We ran r2SCAN on a (10-10) slab of ordered Sn0.5Ge0.5 (No. 186) (H-passivated thin film, t = 11.2 Å) and found that its electron affinity is 3.82 eV.
We ran PBE on a neutral Tl interstitial in RbTlTe (Pnma) (24-atom cell, from the pure elements) and found that its formation energy is 1.12 eV.